First-principles data

When GaNbVO6 (#102) is calculated with r2SCAN+U, the calculated bandgap energy is 1.47 eV.